{"compound": "calcium difluoride (CaF2)", "space_group": "Fm-3m", "system": "+1.5% strain along the [001] axis, no transverse cell relaxation", "method": "GW (G0W0 from PBE)", "calculated band gap [eV]": 10.57, "measured": "unstrained CaF2 (Fm-3m): band gap 12.6 eV"}